Simulation summary

Crystal  Space group  System  Functional  Remark  Result
antiperovskite Mn3InN  Pm-3m  neutral nitrogen vacancy (V_{N}), N-rich  DFT-r2SCAN  -  defect formation enthalpy ΔH_f 1.61 eV
GdMg2Cu9  P63/mmc  -  DFT-r2SCAN  -  volume per atom 14.3 A^3/atom
Pd2In2Ga  P-3m1  (01-11) surface  DFT-r2SCAN  on (01−11), S next to In and Pd, H to Pd  adsorption energy ΔE_ads of H2S dissociated into neighboring fragments, calculated with r2SCAN -0.62 eV
AuGa  Pnma  (100)-oriented surface  RPBE  -  γ_surf 0.54 J/m^2